DFT results

Calculations on Pb2MgTeO6 [R3] with r²SCAN yield a heat of formation of -1.64 eV per atom. With r²SCAN, we obtain for Ca₂Ir₃Al [P6₃/mmc] a calculated band gap Eg of 0.00 eV. With GGA-PBE, we obtain for Cs2NaLuF6 [Fm-3m] a theoretical density of 5.01 g/cc, a formation energy with respect to competing phases of -44 meV/atom and an E_coh per atom of 4.67 eV per atom. With r2SCAN+D4, we obtain for ZrNbTe4 [P2/m] (remark: the magnetic order is undecided) a maximum local magnetic moment of 0.10 μB, a μ_0M_s of 0.01 T, an absolute value of the spin polarization at EF of 9 % and an energy of the lowest non-ferromagnetic order relative to the ferromagnetic state of -2 meV per magnetic atom.